We ran r2SCAN+SOC on Hf3Zr3PdSb2 (P31m) and found that its density of states within about 0.4 eV of the Fermi energy is 0.616 states/eV per atom.
We ran HSE06 on LaCrP2O8 (P-3) and found that its calculated largest gap near E<sub>F</sub> is 5.323 eV, its calculated occupied-unoccupied gap is 5.323 eV and its largest on-site spin moment is 2.585 Bohr magnetons.
When a substitutional Ga impurity at the Si site (4-fold site) in strontium copper zinc silicide (Sr<sub>2</sub>Cu<sub>4</sub>ZnSi<sub>3</sub>) (C222) (on 1 of 9 sublattice sites) is calculated with BLYP (remark: doubtful: it includes the strain energy of another functional's geometry), the substitution energy is -0.27 eV.
We ran r2SCAN on a substitutional Pb impurity at the In site in HfTi<sub>2</sub>In intermetallic (P4/mmm) (on 1 of 8 sublattice sites) and found that its substitution energy is 0.37 eV.
We ran Stillinger-Weber (force field) on Cd3ZnSTeSe2 (Amm2) and found that its arithmetic mean of the Voigt and Reuss shear moduli is 29.30 GPa, its Hill Young's modulus E<sub>H</sub> is 75.16 GPa, its highest zone-center phonon frequency of the computed cell is 390.7 cm-1, its mixing energy relative to Cd<sub>3</sub>ZnSTe<sub>3</sub> and Cd<sub>3</sub>ZnSSe<sub>3</sub> in the Amm2 structure is 32.34 meV atom⁻¹, its isotropic Poisson ratio (VRH) is 0.283 and its polycrystalline longitudinal sound velocity is 4.177 km s⁻¹.
When the (101) surface of Y2Sc4Sn3O2 (I4/mmm) (8.5 Å film) is calculated with optB88-vdW, the ionization potential is 2.59 eV.
When KHBr<sub>2</sub> (I4/mcm) is calculated with SCAN, the directional harmonic mean hole mass ⟨1/m<sub>h</sub>*⟩⁻¹ is 1.109 m_0.
When NaCNS (Pnma) is calculated with r2SCAN, the calculated energy gap is 4.59 eV.
When a substitutional Al impurity at the Zn site (site 1 of 2) in ordered Mg<sub>0.25</sub>Cd<sub>0.25</sub>Zn<sub>0.5</sub>Se (P3m1) (on 1 of 8 sublattice sites) is calculated with PBEsol, the calculated largest gap near E<sub>F</sub> is 0.823 eV and the calculated occupied-unoccupied gap is 0.000 eV.
We ran r2SCAN+rVV10 on Ni substituting for Cu in Ti6RhCu (Fmmm) (1 in 4) (remark: doubtful: it includes the strain energy of another functional's geometry) and found that its substitution energy is -0.52 eV.
We ran SOGGA on ZnInNO(1 0 0) (Pca2<sub>1</sub>) (t<sub>film</sub> = 8.8 Å) and found that its ionization potential is 5.30 eV.
We ran PBEsol on the (110) surface of RbUAuTe3 (Cmcm) (4.2 Å film) and found that its largest on-site spin moment is 2.137 Bohr magnetons.
We ran BLYP on the (0 1 0) surface of V<sub>4</sub>Cr<sub>3</sub> intermetallic (Cm) (t<sub>film</sub> = 4.3 Å) (remark: doubtful: it includes the strain energy of another functional's geometry) and found that its surface energy σ is 2.67 J m⁻².
When a neutral La-on-Ru antisite defect (7-fold site) in La<sub>8</sub>Ru<sub>3</sub>Pt<sub>2</sub> intermetallic (P-1) (26-atom host supercell, chemical potentials taken from the elemental phases) is calculated with HSE06 (remark: doubtful: it includes the strain energy of another functional's geometry), the formation enthalpy is 1.00 eV.
We ran LDA on a neutral vacant Sn site (site 1 of 5) in tin zinc oxide (Sn<sub>7</sub>ZnO<sub>8</sub>) (Amm2) (32-atom host supercell, chemical potentials taken from the elemental phases) (remark: doubtful: it includes the strain energy of another functional's geometry) and found that its formation enthalpy is 2.24 eV.
When the (11-20) surface of SrCoAsO6 (P312) (9.7 Å film) is calculated with HSE06, the surface energy σ is 0.60 J m⁻².
We ran MACE-MPA-0 (machine-learned potential) on a substitutional Cr dopant (site 1 of 2) in Ge-III (on 1 of 48 sublattice sites) and found that its substitution energy is 2.11 eV.
When ordered Mg<sub>0.5</sub>Cd<sub>0.5</sub>S (Cm) is calculated with r2SCAN, the average volume per atom is 24.0 Å3/atom.
We ran PBEsol on the (1 0 0) surface of ZrTaAg intermetallic (P4/nmm) (t<sub>film</sub> = 5.1 Å) and found that its density of states within about 0.2 eV of the Fermi energy is 1.063 states/eV per atom.
We ran HSE06 on the (11-20) surface of Sr<sub>6</sub>Pt<sub>2</sub>Au intermetallic (P-31m) (t<sub>film</sub> = 7.4 Å) and found that its WF is 2.54 eV.
We ran HSE06 on the (1 1 0) surface of Nb<sub>3</sub>W<sub>4</sub>Mo intermetallic (P4mm) (t<sub>film</sub> = 11.2 Å) (remark: doubtful: it includes the strain energy of another functional's geometry) and found that its surface energy σ is 3.14 J m⁻².
When Pd substituting for Ir (next to 12 Ir) in MoIr7 (Fm-3m) (1 in 28) is calculated with PBEsol, the density of states within about 0.4 eV of the Fermi energy is 0.791 states/eV per atom.
We ran PBEsol on the (1 1 0) surface of strontium aluminum germanide (Sr<sub>3</sub>Al<sub>2</sub>Ge<sub>4</sub>) (C2/m) (t<sub>film</sub> = 11.8 Å) and found that its surface energy σ is 0.83 J m⁻².
When HfSeTe (C2/m) is calculated with r2SCAN (remark: doubtful: the average over energy may be far from the value at the Fermi level itself, and can even change the other way), the density of states within about 0.4 eV of the Fermi energy is 0.104 states/eV per atom.
We ran v2-sregTM on a substitutional Hf impurity at the Ti site (site 1 of 3) in titanium gallium nitride (Ti<sub>5</sub>Ga<sub>2</sub>N<sub>3</sub>) (R-3m) (6.67% Hf-doped) and found that its density of states within about 0.4 eV of the Fermi energy is 0.460 states/eV per atom.
We ran PET-OMat-S (machine-learned potential) on ordered Cs<sub>0.5</sub>Rb<sub>0.5</sub>AgBr<sub>3</sub> (I-4m2) and found that its heat of formation is -1.04 eV per atom.
We ran MACE-MPA-0 (machine-learned potential) on MgBeGe<sub>2</sub>P<sub>4</sub> (C2) and found that its average volume per atom is 20.0 Å3/atom.
When a neutral Ca-on-Pd antisite defect (site 2 of 4) in CaMg<sub>2</sub>Pd<sub>9</sub> intermetallic (P4/mmm) (simulation box of 24 atoms) is calculated with r2SCAN, the mean radial displacement of the defect's first coordination shell (positive outward) is 0.088 Å and the maximum host-atom displacement is 0.238 Å.
When Sr3AsSb (Pmmn) is calculated with PBEsol+D3, the average volume per atom is 33.7 Å3/atom.
We ran LDA on BSi<sub>2</sub>P(1 1 0) (I-42d) (t<sub>film</sub> = 15.8 Å) (remark: doubtful: it includes the strain energy of another functional's geometry) and found that its surface energy σ is 1.92 J m⁻².
We ran LDA on a 2D slab of VOF<sub>3</sub> (Cmc2<sub>1</sub>) (1-layer slab) and found that its E<sub>vac</sub> − E<sub>CBM</sub> is 6.77 eV.
We ran r2SCAN on the (1 1 0) surface of HfPd<sub>4</sub>Zn<sub>5</sub> intermetallic (P4/mmm) (t<sub>film</sub> = 4.4 Å) and found that its average nearest-neighbor distance is 2.595 Å, its film thickness measured between the outermost atomic centers is 2.417 Å and its shortest interatomic contact is 2.544 Å.